DFT results

SrPbAlNbO<sub>6</sub> in P4/nmm, tetragonal / r²SCAN / magnetic moment per atom: 0.00 μB/atom
Cu9S5 in R-3m / r2SCAN+rVV10 / magnetic moment per atom: 0.00 μB/atom